[LDA] rock salt ZnS with Cd on 50% of the cation sites, stress-free, one quasi-random Zn24Cd24S48 cell (remark: the same calculation in r2SCAN+rVV10 missed its lab check): energy relative to the wurtzite phase = 337.9 meV per formula unit
[r2SCAN+rVV10 on r2SCAN geometries] cobalt disilicide (CoSi2) (Fm-3m), cleavage fracture along a (111) sheet of O_i defects, fluorite-type structure, 2.05 O per nm² or 1 per 4 primitive cells of the plane, neutral cell, cut between atomic planes 1.53 Å apart, with Si outermost on both sides (remark: not checked against measurements): change in the rigid work of separation per O atom (from the pure crystal's) = 0.08 eV, peak traction (in rigid separation, estimated at r2SCAN's peak opening) = 31.8 GPa, relative change in the peak traction (from the pure crystal's, estimated at r2SCAN's peak opening) = -0.2 %
[ωB97M-V/C-PCM//B3LYP-D4] the aqueous oxidation of the Ge-Ge bond of GeH(OH)2-GeH3 (a cluster model of germanium) by H2O2 with HCl, 3 further explicit waters, etchant at 1 mol/L, its parts already together, multistep oxidation (remark: this method missed its lab check; probably too high, as this functional overestimates saddles with a long O-O bond): Gibbs energy of the second transition state relative to the separated reactants (Ge-O forms, Ge-Ge breaks, O-O breaks and H transfer, 25 °C) = 140.4 kJ/mol
[HISS] monoclinic HfO2 (P21/c), Y on Hf's site next to interstitial H, net spin 1 μB at charge +1 and 0 μB at charge 0 (remark: the host also self-traps holes; from an extrapolated curve; such barriers missed their lab check, and real ones can be far lower): classical capture barrier from the configuration-coordinate curves (hole capture at charge 0) = 0.06 eV, Marcus capture barrier (hole capture at charge 0) = 0.07 eV
[G0W0@ωB97X-D3(BJ)//ωB97X-D3(BJ)] gaseous Ru(PH3), name: (phosphine)ruthenium (remark: not checked against measurements; a species has a lower, rearranged form): binding energy of occupied level 7 (counted from the highest, with levels of like energy grouped) = 11.6 eV, binding energy of occupied level 8 (counted from the highest, with levels of like energy grouped) = 13.5 eV, binding energy of occupied level 9 (counted from the highest, with levels of like energy grouped) = 13.5 eV, binding energy of occupied level 10 (counted from the highest, with levels of like energy grouped) = 20.6 eV
[transition-state theory on HSE06-D3(BJ)//r2SCAN+rVV10 with a CCSD(T) cluster correction] α-cristobalite SiO2(101) with 4.9 single silanols per nm², reaction O-SnBr3* + H2O → O-SnBr2(OH)* + HBr (co-reactant's ligand exchange; following O-H* + SnBr4 → O-SnBr3* + HBr; the grafted Sn is bonded to one O of the surface), 1.63 nm² cell (remark: r2SCAN+rVV10 missed its lab check on barriers; the products lie above the transition state): log10 of the rate constant of crossing the barrier in s⁻¹ (from the adsorbed state, 300 °C) = 2.3, log10 of the rate constant of crossing the barrier in s⁻¹ (from the adsorbed state, 400 °C) = 3.7
[r2SCAN with HSE06 band edges] wurtzite BeO (P63mc), Se on O's site, in the growth that favours it most, with chemical potentials relative to the elements of 0 eV for Se and -4.08 eV for O (remark: not converged with the cell's size; an unsure finite-size correction; not checked against measurements): formation energy with Fermi level at valence band top (charge +5) = -1.05 eV, formation energy with Fermi level at valence band top (charge +4) = -1.10 eV, formation energy with Fermi level at valence band top (charge +3) = -0.29 eV
[r2SCAN] silver segregated at the Mo(110)∥N-terminated wz-AlN(000-1) coincidence interface, one solute atom per 0.84 nm², matched at 6:5 surface cells, rotated by 19.5°, AlN strained by 1.4% and -0.6% (remark: not checked against measurements; an idealized interface, with no sites tried inside the AlN): segregation energy from a substitutional site in bulk Mo (negative if bound) (most stable site) = -1.18 eV
[r2SCAN + harmonic transition-state theory] iridium oxide (IrO2) (P42/mnm), interstitial S (S_i) diffusion, at rest S takes a site of O and pushes that atom out, in the fastest direction, along [001], under 1 bar each of H2S and H2, as if the solution stayed dilute and no compound formed (remark: not checked against measurements): log10 of the permeability in atoms/(m s) (100 °C) = -60.8, log10 of the permeability in atoms/(m s) (400 °C) = -25.0, log10 of the permeability in atoms/(m s) (800 °C) = -8.2
[r2SCAN] amorphous In-Zn-O with In:Zn = 5:1, O atom (bonded to 2 In and 1 Zn; 2.96 Å from the defect) at interstitial H (charge -1; as H on metal; nearest metals In at 1.8 Å, Zn at 1.9 Å, In at 2.8 Å, Zn at 2.9 Å and In at 2.9 Å) (remark: not checked against measurements; a learned potential made the glass; usually not the lowest form at this charge; without the cell's charged background, about 0.2 eV higher per unit of positive charge; with the core hole its sign may differ): initial-state O 1s binding-energy shift (relative to its element's mean in the defect-free film) = -0.54 eV, initial-state O 1s binding-energy shift (relative to the same atom without the defect) = -0.27 eV
[r2SCAN ΔSCF on r2SCAN+rVV10 geometries] (2×1)-reconstructed Si(100) surface with each dimer atom capped by one H, C atom (in C6H18N3V; bonded to 3 H and N; one of 6 alike) of the adsorbed product of the step Si-H* + V(NMe2)4 → Si-V(NMe2)3* + HNMe2, coverage 0.85 per nm² (remark: its lab check passed, but had no case like this; the product may have lower forms): core-level C 1s binding energy (from the vacuum level of the adsorbate-free surface, calibrated to one measured line) = 290.61 eV
[r2SCAN with a full core hole] amorphous In-Zn-O with In:Zn = 1:5, O atom (of a hydroxyl; neighbours Zn at 1.99 Å (which has 4 O), Zn at 2.04 Å (4 O), Zn at 2.10 Å (5 O); H at 0.966 Å; 0.97 Å from the defect) at interstitial H (charge +1; as a hydroxyl; nearest metals Zn at 2.3 Å, Zn at 2.4 Å, Zn at 2.4 Å, Zn at 2.5 Å and Zn at 2.9 Å) (remark: such values missed their lab check; a learned potential made the glass; includes a lasting rearrangement of the glass): shift of the onset of the O K-edge absorption (relative to the same atom without the defect) = 1.54 eV, shift of the centroid of the O K-edge absorption (relative to the same atom without the defect) = 1.04 eV
[r2SCAN with semicore states] amorphous InGaZnO_x (In/Ga/Zn molar ratio 2/3/1), In atom (bonded to 6 O at 2.08 to 2.28 Å), defect-free, quenched sample 3 (remark: such values missed their lab check, which had only other elements; a learned potential made the glass): quadrupole coupling C_Q of ¹¹⁵In = 250 MHz
[ωB97M-V/SMD//B3LYP-D4] wet-etch step in which aqueous NH2O⁻ cleaves Si(OH)3-H at the Si-H bond, 3 further explicit waters, etchant at 1 mol/L, associative path (remark: this method missed its lab check): electronic energy of the reactant complex relative to the separated reactants = -90.8 kJ/mol, electronic energy of the first transition state relative to the separated reactants (Si-O forms) = -53.6 kJ/mol, electronic energy of the first intermediate relative to the separated reactants (adduct) = -72.3 kJ/mol, electronic energy of the second transition state relative to the separated reactants (Si-H breaks) = -14.5 kJ/mol, electronic energy of the second intermediate relative to the separated reactants (with the bond broken and a new group on the center) = -42.4 kJ/mol, electronic energy of the third transition state relative to the separated reactants (H transfer) = -41.9 kJ/mol
[RPBE-D3//r2SCAN+rVV10] acetic acid adsorbed on fluorinated rutile GeO2(110), with 5.6 terminal F and 5.6 bridging F per nm², coverage 0.93 per nm², reacted: split into C2H4OF (with F from the surface, unbound) and O (on Ge), 1 C-O bond opened (remark: not checked against measurements; depends on the slab's thickness; other products may be lower): reactive adsorption energy from the gas (negative if exothermic) = -0.57 eV
[r2SCAN ΔSCF on r2SCAN+rVV10 geometries] TaN(100) (cubic, clean, distorted), N atom (bonded to 2 C and Si) of intact adsorbed SiH3(NiPr2), coverage 0.65 per nm² (remark: its lab check passed, but had no case like this; the thin slab distorts; the surface is metastable, as it has a lower form; the slab is probably too thin, so it may be 0.4 eV off; at best metastable, as a reacted form is lower; the hole is probably overscreened in this small cell): core-level N 1s binding energy (from the Fermi level, calibrated to one measured line) = 399.09 eV, core-level N 1s binding-energy shift (relative to the substrate's own line) = 0.67 eV, final-state (screening) part of the N 1s shift (relative to the substrate's own line) = 1.27 eV